Calculated properties

Formula, System, Theory, Remark, Result
low-density amorphous structure of InGaZnO₄ at 5.53 grams per cubic centimetre, "O atom (bonded to 1 In, 1 Ga and 1 Zn; 3.42 Å from the defect) at interstitial H (charge +1; as a hydroxyl; nearest metals Zn at 2.5 Å, In at 2.6 Å, In at 2.6 Å, In at 2.7 Å and Ga at 2.9 Å)", HSE06 on r2SCAN geometries, such values missed their lab check; a learned potential made the glass, ¹⁷O C_Q 4.96 MHz
amorphous In-Zn oxide (In:Zn = 2:1), "O atom (bonded to 2 In and 2 Zn; 2.83 Å from the defect) at an O vacancy holding two H (charge 0; as two H on metals; the missing O was bonded to 2 In and 2 Zn; nearest metals In at 2.1 Å, Zn at 2.2 Å, Zn at 2.3 Å, In at 2.3 Å and Zn at 3.3 Å)", r2SCAN, such values missed their lab check; a learned potential made the glass, ¹⁷O C_Q -1.54 MHz; quadrupolar asymmetry parameter ηQ 0.79
amorphous 5:1:6 indium-gallium-zinc oxide, "O atom (bonded to 2 In and 1 Zn; to 2 In, 1 Ga and 1 Zn without the defect; 1.78 Å from the defect) at an O vacancy (charge +2; the missing O was bonded to 2 In and 2 Zn; nearest metals Zn at 1.9 Å, In at 2.2 Å, In at 2.3 Å, Zn at 2.6 Å and Ga at 3.2 Å)", HSE06 on r2SCAN geometries, such values missed their lab check; a learned potential made the glass, ¹⁷O C_Q 5.33 MHz
"gallium zinc oxide (amorphous, 1 Ga per 5 Zn)", "O atom (bonded to 4 Zn; 3.24 Å from the defect) at interstitial H (charge -1; as a hydroxyl; nearest metals Zn at 2.5 Å, Zn at 2.5 Å, Zn at 2.6 Å, Zn at 2.6 Å and Zn at 3.1 Å)", LAK on r2SCAN geometries, "such values missed their lab check; a learned potential made the glass; metals trap two of the electrons, and in HSE06 such forms are almost never as stable as charge +1; includes a lasting rearrangement of the glass", ¹⁷O C_Q 1.63 MHz
amorphous 2:1:2 indium-gallium-zinc oxide, "O atom (bonded to 2 In, 1 Ga and 1 Zn at 1.87 to 2.51 Å), non-defective cell, melt-quench realization 2", LAK on r2SCAN geometries, such values missed their lab check; a learned potential made the glass, ¹⁷O C_Q -1.95 MHz
amorphous 1:3:6 indium-gallium-zinc oxide, "O atom (bonded to 1 Ga and 3 Zn; 2.73 Å from the defect) at an O vacancy holding one H (charge -1; as H on metal; the missing O was bonded to 1 In, 2 Ga and 1 Zn; nearest metals Ga at 1.7 Å, Ga at 1.7 Å, Zn at 1.9 Å, In at 2.6 Å and Ga at 3.2 Å)", r2SCAN, "such values missed their lab check; a learned potential made the glass; metals trap two of the electrons, and in HSE06 such forms are almost never as stable as charge +1", ¹⁷O C_Q -2.91 MHz; quadrupolar asymmetry parameter ηQ 0.79
"indium zinc oxide (amorphous, 1 In per 3 Zn)", "O atom (bonded to 1 In and 3 Zn; 3.06 Å from the defect) at interstitial H (charge +1; as a hydroxyl; nearest metals Zn at 2.5 Å, Zn at 2.5 Å, Zn at 2.6 Å, Zn at 2.6 Å and Zn at 2.6 Å)", HSE06 on r2SCAN geometries, such values missed their lab check; a learned potential made the glass; includes a lasting rearrangement of the glass, ¹⁷O C_Q 2.76 MHz
"indium zinc oxide (amorphous, 1 In per 5 Zn)", "O atom (bonded to 3 Zn at 1.89 to 1.93 Å), non-defective cell, melt-quench realization 1", LAK on r2SCAN geometries, such values missed their lab check; a learned potential made the glass, ¹⁷O C_Q 2.81 MHz
amorphous 1:1:4 indium-gallium-zinc oxide, "O atom (bonded to 3 In and 1 Zn; 3.16 Å from the defect) at an O vacancy holding one H (charge -1; as H on metal; the missing O was bonded to 4 Zn; nearest metals Zn at 1.5 Å, Zn at 1.7 Å, In at 2.1 Å, Zn at 2.7 Å and Zn at 3.3 Å)", LAK on r2SCAN geometries, "such values missed their lab check; a learned potential made the glass; it may ionize in a larger cell; metals trap two of the electrons, and in HSE06 such forms are almost never as stable as charge +1", ¹⁷O C_Q 2.29 MHz
amorphous 2:3:1 indium-gallium-zinc oxide, "O atom (bonded to 1 In and 2 Ga at 1.79 to 2.14 Å), non-defective cell, melt-quench realization 2", r2SCAN with semicore states, such values missed their lab check; a learned potential made the glass, ¹⁷O C_Q 5.57 MHz
"indium gallium oxide (amorphous, 3 In per 1 Ga)", "O atom (bonded to 3 In and 1 Ga; 3.67 Å from the defect) at interstitial H (charge -1; as a hydroxyl; nearest metals In at 2.6 Å, In at 2.7 Å, In at 2.8 Å, In at 2.9 Å and In at 3.1 Å)", LAK on r2SCAN geometries, "such values missed their lab check; a learned potential made the glass; it may ionize in a larger cell; metals trap two of the electrons, and in HSE06 such forms are almost never as stable as charge +1", ¹⁷O C_Q 3.29 MHz
amorphous 1:1:2 indium-gallium-zinc oxide, "O atom (bonded to 1 In, 1 Ga and 2 Zn; 3.53 Å from the defect) at interstitial H (charge +1; as a hydroxyl; nearest metals Zn at 2.5 Å, Zn at 2.6 Å, In at 2.8 Å, Zn at 2.8 Å and Zn at 2.9 Å)", LAK on r2SCAN geometries, "such values missed their lab check; a learned potential made the glass; the sign means little, as η is near 1", ¹⁷O C_Q -2.50 MHz